Relaxed structures from a DFT study of Sn on Si's site at the Si core of the Frank partial of vacancy type in SiC (P63mc)

They can include metastable forms and reference structures, such as a clean host or a free molecule. Learned potentials proposed many of the starting structures, and made any amorphous part.

The defect in the dipole's cell (C360Si359Sn), relaxed in r2SCAN:
720
Lattice="15.9459 -19.0004 0.0069 16.0182 19.0004 0.1043 0 0 12.3107" pbc="T T T"
C 15.936 -9.071 0.032
Si 19.473 -8.436 0.049
C 21.252 -8.998 0.052
C 14.196 -6.485 0.051
C 19.48 -6.549 0.072
Si 15.982 -5.929 0.069
Si 21.235 -5.869 0.075
C 16.03 -4.059 0.106
C 21.248 -4.003 0.095
C 10.71 -3.705 0.068
Si 17.793 -3.438 0.111
Si 12.55 -3.334 0.104
C 28.154 -0.366 0.112
C 8.989 2.863 0.12
Si 21.241 3.997 0.149
C 10.688 5.603 0.117
Si 7.117 5.745 0.067
C 16.009 5.929 0.124
C 21.272 5.857 0.107
Si 12.457 6.372 0.12
Si 17.769 6.571 0.116
C 7.127 7.652 0.065
C 12.468 8.25 0.097
C 17.768 8.463 0.091
Si 10.66 8.678 0.087
Si 15.992 9.076 0.091
C 10.664 10.56 0.065
C 17.87 -1.565 0.152
C 12.692 -1.51 0.188
Si 10.981 -0.87 0.236
Si 16.131 -0.935 0.162
Si 21.335 -0.917 0.156
C 16.123 0.93 0.194
Si 14.388 1.55 0.209
Si 19.512 1.551 0.228
C 14.292 3.409 0.163
C 19.486 3.423 0.158
Si 10.733 3.744 0.155
Si 16.03 4.056 0.154
C 11.043 0.918 0.295
C 21.229 0.909 0.316
Si 9.223 1.024 0.399
Si 6.357 0.231 1.223
C 4.495 -0.357 1.344
C 25.267 0.455 1.34
C 8 -3.314 1.406
C 2.632 -2.903 1.443
Si 4.46 -2.305 1.417
Si 0.802 0.321 1.43
C 16.784 -16.754 1.469
C 18.618 -14.201 1.52
C 13.231 -14.035 1.5
Si 15.031 -13.487 1.513
Si 20.406 -13.519 1.548
C 15.042 -11.568 1.542
C 9.728 -11.085 1.521
Si 13.286 -10.817 1.537
C 7.945 -8.38 1.501
Si 11.515 -8.142 1.539
C 6.167 -5.671 1.475
Si 7.971 -5.22 1.462
Si 24.222 -1.105 1.534
Si 27.204 0.512 1.518
C 6.349 2.285 1.479
Si 2.665 2.877 1.469
C 20.401 -11.589 1.574
Si 18.608 -10.997 1.562
C 18.598 -9.097 1.581
C 13.266 -8.926 1.556
C 23.925 -8.75 1.6
Si 16.83 -8.456 1.578
Si 22.118 -8.308 1.596
C 16.844 -6.567 1.605
C 22.118 -6.439 1.61
C 11.52 -6.261 1.557
Si 18.609 -5.938 1.614
Si 13.34 -5.829 1.592
Si 23.867 -5.714 1.6
C 18.644 -4.066 1.644
C 13.398 -3.981 1.639
C 23.844 -3.893 1.597
Si 20.393 -3.407 1.644
Si 9.818 -3.009 1.61
Si 25.497 -2.978 1.59
C 29.128 -2.963 1.582
C 30.92 -0.313 1.551
C 27.365 2.52 1.561
Si 29.186 3.026 1.575
Si 8.038 3.306 1.632
Si 23.873 3.812 1.577
C 8.029 5.216 1.618
C 23.929 5.657 1.592
Si 25.75 6.022 1.607
Si 9.776 6.095 1.647
Si 20.412 6.512 1.644
C 9.797 7.978 1.628
Si 7.982 8.372 1.605
C 15.123 8.42 1.634
C 20.417 8.394 1.622
Si 23.992 8.731 1.609
Si 13.329 8.937 1.631
Si 18.655 9.077 1.625
C 13.32 10.836 1.608
C 18.643 10.976 1.606
Si 11.512 11.294 1.602
Si 22.203 11.42 1.602
Si 16.86 11.63 1.603
C 11.499 13.209 1.589
C 16.845 13.551 1.582
Si 13.227 14.072 1.587
Si 18.641 14.172 1.575
Si 14.985 16.744 1.56
Si 15.182 -3.417 1.651
C 15.277 -1.553 1.699
C 20.48 -1.548 1.69
Si 13.55 -0.915 1.725
Si 18.724 -0.938 1.698
Si 16.95 1.562 1.737
C 11.679 3.32 1.706
C 16.892 3.439 1.697
C 22.09 3.361 1.687
Si 13.409 3.988 1.697
Si 18.637 4.057 1.692
C 13.371 5.839 1.663
C 18.639 5.933 1.659
Si 15.124 6.534 1.659
C 9.951 -1.178 1.804
C 13.567 0.927 1.758
C 18.681 0.927 1.76
Si 11.828 1.506 1.809
Si 22.16 1.513 1.866
C 8.765 -0.068 2.046
C 7.284 -0.557 2.611
Si 24.486 1.272 2.827
Si 7.182 -2.508 2.9
Si 3.572 0.305 2.918
C 14.042 -16.693 3.005
Si 15.874 -16.099 3.013
C 15.913 -14.173 3.047
Si 12.38 -13.295 3.044
Si 8.848 -7.843 3.04
C 8.834 -5.945 3.018
Si 5.315 -4.946 3.006
C 5.348 -3.002 2.966
C 1.73 -0.327 2.956
C 3.588 2.237 2.999
Si 5.405 2.908 3.027
Si 17.712 -13.557 3.062
C 17.717 -11.637 3.093
C 12.382 -11.381 3.07
Si 15.942 -10.969 3.087
Si 21.264 -10.887 3.122
Si 10.636 -10.561 3.062
C 15.936 -9.073 3.109
C 21.252 -8.998 3.129
C 10.601 -8.671 3.072
Si 14.179 -8.363 3.102
Si 19.473 -8.436 3.127
Si 24.799 -8.044 3.14
C 14.196 -6.486 3.129
C 19.481 -6.548 3.15
C 24.801 -6.173 3.138
Si 15.982 -5.929 3.147
Si 10.662 -5.568 3.095
Si 26.523 -5.272 3.134
C 10.71 -3.705 3.145
Si 22.991 -3.319 3.135
C 26.494 -3.34 3.127
Si 28.166 -2.345 3.105
C 23.154 -1.423 3.109
C 28.069 -0.274 3.064
Si 29.97 0.352 3.079
C 24.693 3.092 3.092
Si 26.541 3.325 3.112
C 5.383 4.87 3.08
C 26.598 5.25 3.136
Si 7.117 5.745 3.144
Si 23.071 6.336 3.14
C 7.127 7.652 3.142
C 23.075 8.21 3.146
C 10.664 10.559 3.143
C 21.305 10.85 3.143
C 15.977 10.976 3.147
Si 14.178 11.544 3.143
Si 19.54 11.587 3.141
C 14.155 13.48 3.125
C 19.531 13.506 3.118
Si 15.935 14.18 3.119
C 15.913 16.109 3.099
Si 17.735 16.748 3.085
Si 21.236 -5.868 3.152
C 16.03 -4.059 3.184
C 21.253 -4.002 3.173
Si 17.793 -3.438 3.189
Si 12.549 -3.334 3.182
C 17.868 -1.566 3.231
Si 16.13 -0.935 3.241
Si 21.357 -0.914 3.228
C 8.989 2.863 3.198
C 14.292 3.409 3.242
C 19.49 3.422 3.234
Si 10.733 3.744 3.232
Si 21.246 3.991 3.223
Si 16.03 4.056 3.232
C 10.688 5.602 3.194
C 16.009 5.929 3.202
C 21.274 5.853 3.184
Si 12.457 6.372 3.197
Si 17.769 6.571 3.193
C 12.468 8.249 3.174
C 17.768 8.463 3.169
Si 10.66 8.678 3.164
Si 21.32 8.96 3.156
Si 15.992 9.075 3.169
C 12.692 -1.51 3.266
Si 10.981 -0.869 3.314
C 16.12 0.929 3.275
Si 14.386 1.55 3.288
Si 19.538 1.551 3.3
C 11.044 0.919 3.373
C 21.279 0.917 3.378
Si 9.223 1.024 3.477
Si 6.358 0.231 4.301
C 4.499 -0.357 4.422
C 25.26 0.459 4.421
C 16.784 -16.755 4.546
Si 7.971 -5.22 4.539
C 8 -3.314 4.484
C 2.635 -2.904 4.521
Si 4.462 -2.306 4.495
Si 0.797 0.321 4.502
Si 2.665 2.877 4.546
C 18.617 -14.201 4.597
C 13.231 -14.037 4.578
Si 15.03 -13.488 4.59
Si 20.406 -13.519 4.625
C 15.041 -11.569 4.62
C 9.729 -11.094 4.596
Si 18.607 -10.997 4.639
Si 13.285 -10.82 4.614
C 13.266 -8.928 4.632
C 7.946 -8.381 4.578
Si 11.515 -8.141 4.616
C 11.521 -6.26 4.634
C 6.167 -5.671 4.553
C 29.118 -2.945 4.643
Si 24.227 -1.106 4.615
C 30.902 -0.312 4.614
Si 27.191 0.528 4.557
C 6.35 2.285 4.557
C 27.364 2.521 4.641
Si 14.98 16.748 4.631
C 20.401 -11.59 4.652
C 18.598 -9.097 4.659
C 23.925 -8.751 4.678
Si 16.83 -8.457 4.655
Si 22.119 -8.308 4.673
C 16.845 -6.567 4.682
C 22.119 -6.44 4.688
Si 18.61 -5.938 4.692
Si 13.34 -5.829 4.67
Si 23.867 -5.715 4.677
C 18.646 -4.064 4.721
C 13.398 -3.981 4.717
C 23.845 -3.894 4.674
Si 15.182 -3.417 4.728
Si 20.396 -3.405 4.72
Si 9.818 -3.009 4.688
Si 25.498 -2.979 4.669
Si 29.187 3.026 4.653
Si 8.038 3.306 4.71
Si 23.874 3.802 4.653
C 8.029 5.216 4.696
C 23.93 5.65 4.665
C 13.371 5.839 4.741
C 18.639 5.932 4.735
Si 25.752 6.007 4.679
Si 9.776 6.094 4.725
Si 15.125 6.534 4.736
Si 20.412 6.511 4.719
C 9.797 7.978 4.706
Si 7.982 8.371 4.683
C 15.123 8.419 4.712
C 20.416 8.393 4.698
Si 23.993 8.73 4.686
Si 13.329 8.936 4.709
Si 18.655 9.077 4.703
C 13.32 10.834 4.685
C 18.644 10.975 4.684
Si 11.512 11.293 4.679
Si 22.203 11.419 4.679
Si 16.861 11.629 4.681
C 11.499 13.209 4.666
C 16.848 13.55 4.659
Si 13.224 14.076 4.657
Si 18.643 14.172 4.653
C 15.275 -1.553 4.777
C 20.489 -1.544 4.761
Si 13.549 -0.915 4.803
Si 18.73 -0.938 4.772
C 13.567 0.926 4.837
C 18.695 0.927 4.829
Si 16.957 1.562 4.81
C 11.679 3.32 4.784
C 16.894 3.438 4.774
C 22.089 3.362 4.767
Si 13.409 3.988 4.775
Si 18.639 4.056 4.768
C 9.951 -1.178 4.882
Si 11.828 1.506 4.887
Si 22.165 1.516 4.957
C 8.765 -0.068 5.124
C 7.284 -0.558 5.689
Si 24.478 1.274 5.906
C 5.348 -3.002 6.045
Si 7.182 -2.508 5.978
C 1.73 -0.327 6.027
Si 3.572 0.305 5.992
C 14.041 -16.694 6.082
Si 15.874 -16.099 6.091
C 15.912 -14.173 6.125
Si 17.712 -13.557 6.14
Si 12.38 -13.295 6.122
C 12.382 -11.38 6.149
Si 10.636 -10.561 6.136
C 10.601 -8.671 6.147
Si 8.848 -7.843 6.117
C 8.834 -5.945 6.096
Si 5.315 -4.946 6.085
C 28.065 -0.275 6.093
Si 29.969 0.352 6.145
C 3.588 2.236 6.077
Si 5.405 2.908 6.104
C 17.716 -11.638 6.171
Si 15.942 -10.969 6.165
Si 21.264 -10.887 6.199
C 15.936 -9.073 6.186
C 21.252 -8.999 6.207
Si 14.179 -8.363 6.178
Si 19.473 -8.436 6.204
Si 24.799 -8.046 6.217
C 14.196 -6.486 6.205
C 19.481 -6.548 6.227
C 24.802 -6.175 6.214
Si 15.982 -5.929 6.224
Si 21.236 -5.868 6.23
Si 10.662 -5.568 6.173
Si 26.523 -5.273 6.211
C 21.252 -4.001 6.25
C 10.71 -3.705 6.223
Si 22.991 -3.321 6.212
C 26.495 -3.342 6.204
Si 28.166 -2.347 6.172
C 23.153 -1.423 6.185
C 24.694 3.095 6.171
Si 26.541 3.325 6.191
C 5.383 4.87 6.157
C 26.598 5.251 6.214
Si 7.117 5.745 6.222
Si 23.07 6.338 6.214
C 7.127 7.652 6.22
C 23.075 8.211 6.222
C 17.769 8.462 6.246
Si 10.66 8.677 6.242
Si 21.32 8.96 6.233
Si 15.992 9.074 6.246
C 10.664 10.558 6.22
C 21.305 10.85 6.22
C 15.977 10.976 6.224
Si 14.178 11.543 6.218
Si 19.54 11.587 6.218
C 14.155 13.479 6.195
C 19.531 13.506 6.197
Si 15.935 14.18 6.193
C 15.913 16.109 6.169
Si 17.735 16.747 6.159
C 16.03 -4.059 6.261
Si 17.794 -3.438 6.266
Si 12.549 -3.334 6.26
C 17.871 -1.565 6.305
C 12.691 -1.51 6.343
Si 16.131 -0.935 6.317
Si 21.356 -0.915 6.306
C 8.989 2.863 6.275
C 14.293 3.409 6.319
C 19.489 3.423 6.311
Si 10.733 3.744 6.31
Si 21.243 3.996 6.299
Si 16.031 4.055 6.309
C 10.688 5.602 6.272
C 16.01 5.928 6.279
C 21.272 5.857 6.259
Si 12.457 6.372 6.275
Si 17.769 6.57 6.271
C 12.468 8.249 6.252
Si 10.981 -0.869 6.392
C 16.126 0.93 6.35
Si 14.39 1.55 6.365
Si 19.537 1.552 6.377
C 11.043 0.918 6.451
C 21.273 0.917 6.457
Si 9.223 1.024 6.554
Si 6.357 0.231 7.379
C 4.495 -0.357 7.5
C 25.26 0.454 7.501
C 16.783 -16.755 7.623
C 6.166 -5.671 7.631
Si 7.971 -5.22 7.617
C 8 -3.314 7.561
C 2.632 -2.903 7.598
Si 4.46 -2.305 7.572
Si 0.802 0.32 7.573
Si 27.201 0.509 7.599
C 6.349 2.285 7.635
Si 2.665 2.877 7.624
C 18.618 -14.201 7.674
C 13.231 -14.036 7.657
Si 15.03 -13.488 7.668
Si 20.406 -13.519 7.703
C 15.041 -11.568 7.698
C 20.401 -11.59 7.729
C 9.728 -11.084 7.67
Si 18.608 -10.997 7.717
Si 13.286 -10.817 7.691
C 18.598 -9.098 7.736
C 13.266 -8.926 7.709
Si 16.83 -8.456 7.732
C 7.945 -8.38 7.656
Si 11.515 -8.142 7.693
C 11.52 -6.261 7.712
Si 13.34 -5.829 7.747
C 23.846 -3.9 7.749
Si 25.497 -2.981 7.746
C 29.129 -2.967 7.703
Si 24.221 -1.111 7.695
C 30.92 -0.314 7.677
C 27.364 2.517 7.722
Si 29.185 3.025 7.731
Si 23.869 3.816 7.725
C 23.928 5.66 7.739
C 11.499 13.209 7.743
C 16.845 13.551 7.737
Si 13.227 14.07 7.727
Si 18.641 14.172 7.73
Si 14.985 16.743 7.702
C 23.925 -8.75 7.756
Si 22.118 -8.309 7.751
C 16.844 -6.567 7.759
C 22.118 -6.441 7.765
Si 18.61 -5.938 7.769
Si 23.867 -5.718 7.753
C 18.645 -4.065 7.798
C 13.398 -3.981 7.794
Si 15.182 -3.417 7.805
Si 20.394 -3.406 7.797
Si 9.818 -3.009 7.765
C 20.484 -1.544 7.836
Si 18.727 -0.937 7.848
Si 8.038 3.306 7.788
C 22.084 3.372 7.842
Si 18.639 4.056 7.846
C 8.028 5.216 7.774
C 13.371 5.839 7.819
C 18.64 5.932 7.813
Si 25.749 6.022 7.751
Si 9.776 6.095 7.802
Si 15.125 6.534 7.814
Si 20.413 6.512 7.797
C 9.797 7.978 7.784
Si 7.982 8.371 7.761
C 15.124 8.42 7.79
C 20.417 8.394 7.776
Si 23.992 8.732 7.762
Si 13.329 8.937 7.786
Si 18.655 9.077 7.78
C 13.321 10.836 7.762
C 18.643 10.976 7.761
Si 11.512 11.294 7.756
Si 22.203 11.42 7.757
Si 16.86 11.63 7.758
C 15.276 -1.553 7.853
Si 13.55 -0.915 7.88
C 13.568 0.926 7.912
C 18.698 0.928 7.909
Si 16.959 1.562 7.889
C 11.679 3.32 7.861
C 16.895 3.438 7.852
Si 13.41 3.988 7.853
C 9.95 -1.178 7.96
Si 11.828 1.506 7.964
Si 22.157 1.526 8.028
C 8.765 -0.068 8.202
C 7.283 -0.558 8.767
Si 24.428 1.302 8.938
C 28.153 -0.371 9.046
C 5.348 -3.002 9.122
Si 7.182 -2.508 9.055
C 1.723 -0.327 9.107
Si 3.569 0.305 9.072
C 14.034 -16.698 9.161
Si 15.871 -16.101 9.169
C 15.913 -14.173 9.202
Si 17.713 -13.557 9.217
Si 12.382 -13.284 9.199
C 17.717 -11.637 9.248
C 12.384 -11.373 9.226
Si 15.944 -10.966 9.241
Si 10.636 -10.56 9.215
C 10.601 -8.67 9.226
Si 8.847 -7.843 9.195
C 8.834 -5.945 9.174
Si 5.314 -4.945 9.162
Si 28.187 -2.366 9.224
Si 29.987 0.335 9.203
C 3.586 2.236 9.154
Si 5.404 2.907 9.182
C 24.69 3.111 9.238
C 5.382 4.87 9.235
C 15.909 16.111 9.249
Si 17.732 16.748 9.238
Si 21.264 -10.887 9.277
C 15.936 -9.071 9.263
C 21.252 -8.998 9.285
Si 14.179 -8.362 9.256
Si 19.473 -8.437 9.282
Si 24.799 -8.043 9.296
C 14.196 -6.485 9.283
C 19.48 -6.55 9.305
C 24.801 -6.172 9.294
Si 15.982 -5.929 9.301
Si 21.234 -5.871 9.307
Si 10.662 -5.568 9.25
Si 26.524 -5.271 9.289
C 16.03 -4.059 9.338
C 21.248 -4.007 9.327
C 10.71 -3.705 9.301
Si 17.793 -3.438 9.343
Si 12.55 -3.334 9.337
Si 22.984 -3.332 9.284
C 26.499 -3.338 9.28
C 23.129 -1.45 9.25
Si 26.532 3.373 9.255
C 26.594 5.281 9.281
C 10.688 5.603 9.35
Si 7.117 5.745 9.3
C 21.273 5.858 9.339
Si 23.071 6.338 9.293
Si 17.769 6.571 9.348
C 7.127 7.652 9.298
C 23.076 8.212 9.3
C 12.468 8.25 9.33
C 17.769 8.463 9.324
Si 10.66 8.678 9.32
Si 21.32 8.961 9.311
Si 15.992 9.075 9.324
C 10.664 10.56 9.298
C 21.304 10.85 9.298
C 15.976 10.978 9.302
Si 14.177 11.546 9.297
Si 19.539 11.587 9.296
C 14.152 13.485 9.276
C 19.53 13.507 9.274
Si 15.932 14.182 9.272
C 17.87 -1.565 9.382
C 12.692 -1.51 9.421
Si 16.131 -0.935 9.394
Si 21.349 -0.918 9.381
C 16.123 0.93 9.426
Si 14.388 1.55 9.441
C 8.989 2.863 9.353
C 14.293 3.409 9.396
C 19.49 3.423 9.39
Si 10.733 3.744 9.388
Si 21.243 3.998 9.378
Si 16.031 4.056 9.387
C 16.01 5.929 9.357
Si 12.457 6.372 9.353
Si 10.981 -0.87 9.47
C 11.043 0.918 9.528
C 21.288 0.917 9.545
Si 19.542 1.552 9.46
Si 9.223 1.024 9.632
Si 6.356 0.231 10.456
C 8 -3.314 10.639
Si 4.459 -2.305 10.65
C 4.495 -0.357 10.577
C 25.002 0.5 10.558
C 16.782 -16.755 10.701
C 13.245 -14.011 10.734
Si 15.038 -13.475 10.746
C 7.945 -8.38 10.734
C 6.166 -5.671 10.709
Si 7.971 -5.22 10.695
C 2.631 -2.903 10.676
Si 0.793 0.321 10.657
Sn 27.145 0.507 10.717
C 6.349 2.285 10.712
Si 2.664 2.877 10.702
C 18.617 -14.201 10.752
Si 20.406 -13.519 10.781
C 15.047 -11.56 10.776
C 20.401 -11.59 10.807
C 9.728 -11.085 10.751
Si 18.607 -10.997 10.795
Si 13.288 -10.814 10.769
C 18.598 -9.098 10.814
C 13.267 -8.924 10.788
C 23.925 -8.75 10.834
Si 16.83 -8.456 10.81
Si 22.119 -8.307 10.829
Si 11.515 -8.141 10.772
C 16.844 -6.567 10.837
C 22.119 -6.438 10.843
C 11.52 -6.26 10.789
Si 18.609 -5.938 10.847
Si 13.34 -5.829 10.825
Si 23.868 -5.71 10.834
C 23.846 -3.887 10.831
Si 9.818 -3.009 10.843
Si 25.503 -2.964 10.825
C 29.117 -2.943 10.798
Si 24.158 -1.124 10.768
C 30.897 -0.314 10.769
C 27.361 2.698 10.801
Si 29.195 3.06 10.809
Si 23.873 3.809 10.809
C 23.928 5.656 10.82
Si 25.749 6.02 10.835
Si 7.982 8.372 10.839
Si 23.992 8.732 10.841
C 13.32 10.837 10.84
C 18.643 10.976 10.839
Si 11.512 11.295 10.834
Si 22.203 11.42 10.835
Si 16.859 11.63 10.836
C 11.498 13.21 10.821
C 16.844 13.552 10.815
Si 13.222 14.08 10.813
Si 18.641 14.173 10.808
Si 14.978 16.746 10.786
C 18.644 -4.065 10.876
C 13.398 -3.981 10.872
Si 15.182 -3.417 10.883
Si 20.393 -3.408 10.874
C 15.277 -1.553 10.932
C 20.482 -1.547 10.915
Si 18.725 -0.938 10.926
Si 8.038 3.306 10.865
C 11.679 3.32 10.939
C 16.893 3.439 10.929
C 22.084 3.369 10.924
Si 13.409 3.989 10.93
Si 18.638 4.057 10.925
C 8.028 5.216 10.851
C 13.371 5.839 10.896
C 18.639 5.932 10.891
Si 9.776 6.095 10.88
Si 15.125 6.535 10.892
Si 20.412 6.513 10.876
C 9.797 7.979 10.862
C 15.123 8.42 10.867
C 20.417 8.394 10.854
Si 13.329 8.938 10.864
Si 18.655 9.078 10.858
C 9.951 -1.178 11.038
Si 13.55 -0.915 10.958
C 13.568 0.927 10.99
C 18.688 0.927 10.982
Si 11.828 1.506 11.042
Si 16.953 1.562 10.963
Si 22.127 1.53 11.154
C 8.765 -0.068 11.28
C 7.283 -0.558 11.844
Si 7.182 -2.508 12.133
Si 3.569 0.305 12.149
Si 24.392 1.304 12.115
C 14.036 -16.697 12.237
Si 15.872 -16.1 12.246
Si 5.314 -4.945 12.24
C 5.348 -3.002 12.2
C 1.723 -0.327 12.186
C 3.587 2.237 12.232
C 15.913 -14.172 12.28
Si 17.713 -13.557 12.296
Si 12.383 -13.283 12.279
C 17.717 -11.637 12.327
C 12.385 -11.372 12.304
Si 15.944 -10.966 12.321
Si 10.636 -10.56 12.294
C 10.601 -8.67 12.304
Si 14.179 -8.362 12.335
Si 8.847 -7.843 12.273
C 8.834 -5.945 12.251
Si 10.662 -5.568 12.328
C 23.127 -1.427 12.35
Si 29.99 0.336 12.331
Si 5.404 2.907 12.26
C 24.697 3.114 12.33
C 5.383 4.87 12.313
C 15.909 16.111 12.329
Si 17.732 16.748 12.317
Si 21.264 -10.887 12.354
Si 24.799 -8.043 12.373
C 24.802 -6.171 12.371
Si 26.524 -5.271 12.367
Si 22.983 -3.322 12.372
C 26.5 -3.338 12.363
Si 28.187 -2.365 12.361
Si 26.534 3.373 12.358
C 26.596 5.282 12.381
Si 23.071 6.337 12.373
C 23.075 8.211 12.379
Si 21.32 8.96 12.389
C 21.305 10.85 12.376
C 15.976 10.978 12.38
Si 14.176 11.547 12.375
Si 19.539 11.587 12.374
C 14.151 13.486 12.356
C 19.53 13.507 12.352
Si 15.932 14.182 12.351
